First-principles data

With HSE06 hybrid DFT, we obtain for GaAl4P4As (space group R3m) (on the lattice of GaAl4P4Sb) a calculated E_g^dir of 2.503 eV.
With DFT-LDA, we obtain for Ge-III a median optical transition energy E_med of 2.037 eV.